The recoil ejection of F from the surface of rearranged form of fluorinated β-Ga2O3(010), with terminal F and bridging F (kick 25° from the outward normal at a random open azimuth to the F atom, which has 1 F-Ga bond to the surface and is outermost, 1.37 nm² cell at 0 K, one trajectory after a recoil of 6.078 eV) was studied in r2SCAN molecular dynamics, where its backward pull on the F atom 8.54 fs into the trajectory equals 4.06 eV/Å, its backward pull on the F atom 17.94 fs into the trajectory equals 2.91 eV/Å, its backward pull on the F atom 35.38 fs into the trajectory equals 1.00 eV/Å and its backward pull on the F atom 58.34 fs into the trajectory equals 0.32 eV/Å.
Within r2SCAN molecular dynamics, the recoil ejection of F from the surface of clean Cu(111) + 6.1 F/nm² (0.66 nm² slab at 0 K, outermost F with 3 bonds to substrate Cu, launched at 4.32 eV along the outward normal, single run) is found to have a backward pull on the F atom 8.32 fs into the trajectory of 2.35 eV/Å, a backward pull on the F atom 18.15 fs into the trajectory of 2.11 eV/Å, a backward pull on the F atom 28.29 fs into the trajectory of 1.54 eV/Å, a backward pull on the F atom 43.67 fs into the trajectory of 0.53 eV/Å and a backward pull on the F atom 62.07 fs into the trajectory of 0.19 eV/Å.